* Nb2MgCu4Te8 [C222]: DFT-r2SCAN net spin moment 0.00 μ_B/atom
* IrAs3 [Im-3]: DFT-r2SCAN net spin moment 0.00 μ_B/atom
* Pd25Ge9 [P-3]: DFT-r2SCAN net spin moment 0.00 μ_B/atom
* TiGe3 [Pm-3m]: DFT-PBEsol net spin moment 0.00 μ_B/atom
* Ta2P [P63/mmc]: DFT-r2SCAN net spin moment 0.00 μ_B/atom
* SbOF [P21/c]: r2SCAN+D4 net spin moment 0.00 μ_B/atom
* PdZnO3 [R3c]: r2SCAN+rVV10 net spin moment 0.00 μ_B/atom
* SiP2O7 [P63/m]: DFT-HSE06 net spin moment 0.00 μ_B/atom
* NiMg15O16 [P4/mmm]: r2SCAN+U net spin moment 0.00 μ_B/atom
* MgHgZnP2 [I41/acd]: DFT-r2SCAN net spin moment 0.00 μ_B/atom
* CsB2As4 [I222]: DFT-HSE06 net spin moment 0.00 μ_B/atom
* MoZnBaF7 [P2_1/c]: r2SCAN+U (remark: the magnetic order is undecided) net spin moment 0.00 μ_B/atom
* CaSiTeO6 [P21/c]: DFT-r2SCAN net spin moment 0.00 μ_B/atom
* SnPtLu [P-62m]: DFT-r2SCAN net spin moment 0.00 μ_B/atom
* Sc4GeS3 [R-3m]: DFT-r2SCAN net spin moment 0.00 μ_B/atom
* MgGe2B12 [Imma]: r2SCAN+rVV10 net spin moment 0.00 μ_B/atom
* Sc4NbP5 [P63/mmc]: DFT-r2SCAN net spin moment 0.00 μ_B/atom
* WCsOF6 [Cm]: r2SCAN+rVV10 net spin moment 0.00 μ_B/atom
* Ba3Si6O6C3N10 [P1]: PBE0 net spin moment 0.00 μ_B/atom
* Hg2Mg3Sr [P6/mmm]: DFT-r2SCAN net spin moment 0.00 μ_B/atom
* SnZnCaP2 [P6_3mc]: r2SCAN+rVV10 net spin moment 0.00 μ_B/atom
* alpha-Zr [P63/mmc]: DFT-r2SCAN net spin moment 0.00 μ_B/atom
* Mg4NiO5 [P-3m1]: r2SCAN+U net spin moment 0.00 μ_B/atom
* Ta3Li3OS2F12 [Cc]: r2SCANh net spin moment 0.00 μ_B/atom
* In3GaP4 [Pmn21]: DFT-HSE06 net spin moment 0.00 μ_B/atom
* Co3BO6 [Pnma]: DFT-r2SCAN net spin moment 0.00 μ_B/atom
* Mg7CrSn4N12 [Pmn21]: DFT-r2SCAN net spin moment 0.00 μ_B/atom
* BaGeN2 [Cmce]: DFT-r2SCAN net spin moment 0.00 μ_B/atom
* Al5Ga [P6_3/mmc]: DFT-r2SCAN net spin moment 0.00 μ_B/atom
* SnCa5Si2O8I4 [P1]: DFT-r2SCAN net spin moment 0.00 μ_B/atom
* ThNd3 [Pm-3m]: r2SCAN+rVV10 (remark: 4f moments left out) net spin moment 0.00 μ_B/atom
* Sc2ON [P4/nmm]: DFT-r2SCAN net spin moment 0.00 μ_B/atom